- unsupported 8-cation-layer (101) slab cleaved from ferroelectric o-ZrO2 (Pca21), polar axis along c, 1 HF adsorbed on each surface per 37 Å² cell: LDA on r²SCAN+rVV10 geometries (remark: not checked against measurements; includes the effect of the field from its faces' net charge; it may have no barrier to the lower form; only metastable) excess energy per surface area (mean of both faces, relative to the crystal and free HF at 0 K) 0.777 J/m², energy relative to the bulk monoclinic (P21/c) phase and free HF at 0 K 264.8 meV per cation
- slab model of the tetragonal Hf0.5Zr0.5O2 (110) surface (P42/nmc, free-standing, 6 cation layers), alternating Hf/Zr planes, 2 Cl substituting for each of 1 O per 26 Å² per side, indexed to a 3.6 × 3.6 × 5.2 Å cell: r²SCAN on r²SCAN+rVV10 geometries (remark: not checked against measurements; the film left that phase as it relaxed, and what it became depends on the search) excess energy per surface area (mean of both faces, relative to the crystal and free HCl and H2O at 0 K) 0.762 J/m², energy relative to the bulk monoclinic (P21/c) phase and free HCl and H2O at 0 K 321.9 meV per cation, magnitude of the difference between its faces' vacuum levels 0.11 eV